DFT results

hexagonal InYCa (space group P6_3/mmc) / r²SCAN / C_abs/V of a small sphere in water (400–700 nm) 21 μm²/μm³ / C_abs/V of a small sphere in water (700–1350 nm) 4.2 μm²/μm³
tetragonal Mn2YBaO5 (space group P4/mmm) / r²SCAN+U / C_abs/V of a small sphere in water (400–700 nm) 1.9 μm²/μm³ / C_abs/V of a small sphere in water (700–1350 nm) 19 μm²/μm³
orthorhombic Pb2LiSbS4 (space group Imma) / r²SCAN / C_abs/V of a small sphere in water (400–700 nm) 9.7 μm²/μm³ / C_abs/V of a small sphere in water (700–1350 nm) 2.1 μm²/μm³
TiNbS4 (space group C2/m) / r²SCAN+rVV10 / C_abs/V of a small sphere in water (400–700 nm) 18 μm²/μm³ / C_abs/V of a small sphere in water (700–1350 nm) 7.0 μm²/μm³
orthorhombic GaPt2Mg6 (space group Immm) / r²SCAN / C_abs/V of a small sphere in water (400–700 nm) 18 μm²/μm³ / C_abs/V of a small sphere in water (700–1350 nm) 2.9 μm²/μm³
tetragonal Al3AuFe2 (space group P4/mmm) / r²SCAN / C_abs/V of a small sphere in water (400–700 nm) 17 μm²/μm³ / C_abs/V of a small sphere in water (700–1350 nm) 4.8 μm²/μm³
Ni2Pt2Zn3 (space group C2/m) / r²SCAN / C_abs/V of a small sphere in water (400–700 nm) 20 μm²/μm³ / C_abs/V of a small sphere in water (700–1350 nm) 4.7 μm²/μm³
La2PdGa7 (space group P-4m2) / r²SCAN / C_abs/V of a small sphere in water (400–700 nm) 13 μm²/μm³ / C_abs/V of a small sphere in water (700–1350 nm) 3.8 μm²/μm³
hexagonal Pt3Mg2Sr (space group P6/mmm) / r²SCAN / C_abs/V of a small sphere in water (400–700 nm) 28 μm²/μm³ / C_abs/V of a small sphere in water (700–1350 nm) 4.1 μm²/μm³
cubic Ir7Mg4Sb6 (space group Im-3m) / r²SCAN / C_abs/V of a small sphere in water (400–700 nm) 11 μm²/μm³ / C_abs/V of a small sphere in water (700–1350 nm) 4.3 μm²/μm³
Y8P3NS4 (space group R-3m) / r²SCAN / C_abs/V of a small sphere in water (400–700 nm) 13 μm²/μm³ / C_abs/V of a small sphere in water (700–1350 nm) 27 μm²/μm³
tetragonal AlSc2YN (space group P4/mmm) / r²SCAN / C_abs/V of a small sphere in water (400–700 nm) 14 μm²/μm³ / C_abs/V of a small sphere in water (700–1350 nm) 2.7 μm²/μm³
Y3Zn2 (space group P4/mbm) / r²SCAN / C_abs/V of a small sphere in water (400–700 nm) 33 μm²/μm³ / C_abs/V of a small sphere in water (700–1350 nm) 5.9 μm²/μm³
tetragonal CuNi6Cr (space group P4/mmm) / r²SCAN / C_abs/V of a small sphere in water (400–700 nm) 11 μm²/μm³ / C_abs/V of a small sphere in water (700–1350 nm) 2.7 μm²/μm³
orthorhombic ReDyB4 (space group Pbam) / r²SCAN / C_abs/V of a small sphere in water (400–700 nm) 12 μm²/μm³ / C_abs/V of a small sphere in water (700–1350 nm) 5.0 μm²/μm³
tetragonal ZnWNbTi (space group P4mm) / r²SCAN / C_abs/V of a small sphere in water (400–700 nm) 11 μm²/μm³ / C_abs/V of a small sphere in water (700–1350 nm) 4.0 μm²/μm³
orthorhombic SbAs3 (space group Pmm2) / r²SCAN / C_abs/V of a small sphere in water (400–700 nm) 6.9 μm²/μm³ / C_abs/V of a small sphere in water (700–1350 nm) 2.5 μm²/μm³
tetragonal InZn3Au4Ba2 (space group P-4m2) / r²SCAN / C_abs/V of a small sphere in water (400–700 nm) 21 μm²/μm³ / C_abs/V of a small sphere in water (700–1350 nm) 4.8 μm²/μm³
monoclinic Zn8PdNi2 (space group C2/m) / r²SCAN / C_abs/V of a small sphere in water (400–700 nm) 16 μm²/μm³ / C_abs/V of a small sphere in water (700–1350 nm) 4.5 μm²/μm³
orthorhombic Zn5Ni6V (space group Cmmm) / r²SCAN / C_abs/V of a small sphere in water (400–700 nm) 15 μm²/μm³ / C_abs/V of a small sphere in water (700–1350 nm) 3.9 μm²/μm³
tetragonal ZnTiHf2N (space group P4/mmm) / r²SCAN / C_abs/V of a small sphere in water (400–700 nm) 12 μm²/μm³ / C_abs/V of a small sphere in water (700–1350 nm) 5.1 μm²/μm³
tetragonal ThGeTe (space group I4/mmm) / r²SCAN+rVV10 / C_abs/V of a small sphere in water (400–700 nm) 8.3 μm²/μm³ / C_abs/V of a small sphere in water (700–1350 nm) 9.0 μm²/μm³
tetragonal Pt2PdV (space group I4/mmm) / r²SCAN / C_abs/V of a small sphere in water (400–700 nm) 8.6 μm²/μm³ / C_abs/V of a small sphere in water (700–1350 nm) 2.9 μm²/μm³
cubic Co4NiCuSe8 (space group F-43m) / r²SCAN / C_abs/V of a small sphere in water (400–700 nm) 17 μm²/μm³ / C_abs/V of a small sphere in water (700–1350 nm) 5.7 μm²/μm³
rhombohedral RhNiBa2 (space group R3m) / r²SCAN+rVV10 / C_abs/V of a small sphere in water (400–700 nm) 18 μm²/μm³ / C_abs/V of a small sphere in water (700–1350 nm) 6.7 μm²/μm³
FeCo2Al4 (space group I4/mmm) / r²SCAN / C_abs/V of a small sphere in water (400–700 nm) 22 μm²/μm³ / C_abs/V of a small sphere in water (700–1350 nm) 4.4 μm²/μm³
orthorhombic ZnPt6Mg5 (space group Cmmm) / r²SCAN / C_abs/V of a small sphere in water (400–700 nm) 19 μm²/μm³ / C_abs/V of a small sphere in water (700–1350 nm) 5.1 μm²/μm³
ScAg2Zn6 (space group Immm) / r²SCAN / C_abs/V of a small sphere in water (400–700 nm) 15 μm²/μm³ / C_abs/V of a small sphere in water (700–1350 nm) 3.7 μm²/μm³
monoclinic GaZnHf (space group C2/m) / r²SCAN / C_abs/V of a small sphere in water (400–700 nm) 12 μm²/μm³ / C_abs/V of a small sphere in water (700–1350 nm) 5.8 μm²/μm³
tetragonal Cu2Mg2Sr (space group I4/mmm) / r²SCAN / C_abs/V of a small sphere in water (400–700 nm) 29 μm²/μm³ / C_abs/V of a small sphere in water (700–1350 nm) 3.1 μm²/μm³
orthorhombic NbZr3 (space group Cmcm) / r²SCAN / C_abs/V of a small sphere in water (400–700 nm) 12 μm²/μm³ / C_abs/V of a small sphere in water (700–1350 nm) 3.4 μm²/μm³
orthorhombic Ru5Ta2Si (space group Pbam) / r²SCAN / C_abs/V of a small sphere in water (400–700 nm) 6.3 μm²/μm³ / C_abs/V of a small sphere in water (700–1350 nm) 3.9 μm²/μm³